Simulation summary

Compound  Space group  Case  Method  Average outward breathing displacement of the defect's nearest neighbours [Å]  Maximum displacement of a host atom from its unrelaxed position [Å]
Al2SeS  P-6m2  neutral Al vacancy (next to 1 Al and 3 S), under +1.5% of biaxial strain in the (0001) plane (on the ordered crystal's own axes), 32-atom cell  PBE+D3(BJ)  -0.432  0.924
rock-salt ZnO  Fm-3m  neutral Zn vacancy, 54-atom cell  GGA-PBEsol  0.132  0.132